{"compound": "Y6Pd13Al4", "space_group": "Im-3m", "method": "r2SCAN", "yttrium 4d occupation number per atom": 1.9, "yttrium 4d band centre (filled states only, Fermi level at zero) [eV]": -2.75, "palladium 4d occupation number per atom": 9.3, "palladium 4d band centre (filled states only, Fermi level at zero) [eV]": -3.57, "aluminum 3p occupation number per atom": 2.1, "aluminum 3p band centre (filled states only, Fermi level at zero) [eV]": -3.37}
{"compound": "triclinic intermetallic La3RhAg", "space_group": "P-1, triclinic", "method": "r2SCAN", "lanthanum 5d occupation number per atom": 2.2, "lanthanum 5d band centre (filled states only, Fermi level at zero) [eV]": -1.65, "lanthanum 4f occupation number per atom": 0.2, "lanthanum 4f band centre (filled states only, Fermi level at zero) [eV]": -1.84, "rhodium 4d occupation number per atom": 8.2, "rhodium 4d band centre (filled states only, Fermi level at zero) [eV]": -2.86}
{"compound": "triclinic C16H11N2OP", "space_group": "P-1, triclinic", "method": "r2SCAN+rVV10", "carbon 2p occupation number per atom": 2.9, "mean energy of the filled carbon 2p states measured from the valence band edge [eV]": -4.41, "hydrogen 1s occupation number per atom": 0.7, "mean energy of the filled hydrogen 1s states measured from the valence band edge [eV]": -5.40, "phosphorus 3p occupation number per atom": 1.9, "mean energy of the filled phosphorus 3p states measured from the valence band edge [eV]": -5.05}
{"compound": "orthorhombic protactinium uranium nitride (Pa3UN7)", "space_group": "Cmcm, orthorhombic", "method": "r2SCAN", "uranium 5f occupation number per atom": 2.7, "mean energy of the filled uranium 5f states measured from the valence band edge [eV]": -1.58, "nitrogen 2p occupation number per atom": 3.7, "mean energy of the filled nitrogen 2p states measured from the valence band edge [eV]": -2.27}
{"compound": "monoclinic C3H14F2N2O13S2U2", "space_group": "P21, monoclinic", "method": "r2SCAN+rVV10", "sulfur 3p occupation number per atom": 1.2, "mean energy of the filled sulfur 3p states measured from the valence band edge [eV]": -5.91, "fluorine 2p occupation number per atom": 5.5, "mean energy of the filled fluorine 2p states measured from the valence band edge [eV]": -3.14}
{"compound": "tetragonal intermetallic Ni2PtAl", "space_group": "I-4m2, tetragonal", "method": "r2SCAN", "nickel 3d occupation number per atom": 8.8, "nickel 3d band centre (filled states only, Fermi level at zero) [eV]": -1.89, "platinum 5d occupation number per atom": 9.1, "platinum 5d band centre (filled states only, Fermi level at zero) [eV]": -4.20, "aluminum 3p occupation number per atom": 2.4, "aluminum 3p band centre (filled states only, Fermi level at zero) [eV]": -4.46}
{"compound": "orthorhombic intermetallic CeMgRuRh", "space_group": "Pmmm, orthorhombic", "method": "r2SCAN", "cerium 5d occupation number per atom": 2.8, "cerium 5d band centre (filled states only, Fermi level at zero) [eV]": -2.73, "cerium 4f occupation number per atom": 1.1, "cerium 4f band centre (filled states only, Fermi level at zero) [eV]": -1.40, "ruthenium 4d occupation number per atom": 7.5, "ruthenium 4d band centre (filled states only, Fermi level at zero) [eV]": -1.89}
{"compound": "orthorhombic K2Ga2As2O7", "space_group": "Imm2, orthorhombic", "method": "r2SCAN", "arsenic 4s occupation number per atom": 1.3, "mean energy of the filled arsenic 4s states measured from the valence band edge [eV]": -6.97, "arsenic 4p occupation number per atom": 1.8, "mean energy of the filled arsenic 4p states measured from the valence band edge [eV]": -3.68, "oxygen 2p occupation number per atom": 5.0, "mean energy of the filled oxygen 2p states measured from the valence band edge [eV]": -2.84}